Simulation summary

## MgZn3Te2SSe (space group Amm2)
DFT-r2SCAN results
calculated bandgap energy: 1.54 eV

## TiAl3 (space group Pmmm), on the lattice of NiAl3
DFT-r2SCAN results
calculated bandgap energy: 0.00 eV
expt.: unstrained TiAl3 (phase not stated): band gap = 0 eV (metallic, no gap)

## TiTaNi2Al4 (space group Pmm2), -3% uniaxial strain along [001]
DFT (LDA) results
calculated bandgap energy: 0.00 eV

## ZrPtPdMg (space group F-43m)
DFT-HSE06 results
calculated bandgap energy: 0.00 eV

## TiFeB2 (space group Amm2)
DFT-HSE06 results
calculated bandgap energy: 0.00 eV

## KHgInBr6 (space group P312)
TASK results
calculated bandgap energy: 3.28 eV

## Ga3AlSbAs3 (space group Pm)
MS-PBEl results
calculated bandgap energy: 0.31 eV

## TaS2 (tantalum disulfide) (space group R-3m), [1-100] axis strained uniaxially by -1.6%
DFT (LDA) results
calculated bandgap energy: 0.00 eV

## In5Ga2P5As2 (space group R3m), under 3 GPa pressure
DFT-HSE06 results
calculated bandgap energy: 1.08 eV

## Ti6Al2C (space group Fm-3m)
DFT-HSE06 results
calculated bandgap energy: 0.00 eV

## Si5C3Ge2 (space group I-4m2), ε_biax = +1.6% in the (001) plane
DFT-r2SCAN results
calculated bandgap energy: 0.00 eV

## La2CoGa (space group R3m)
DFT-r2SCAN results
calculated bandgap energy: 0.00 eV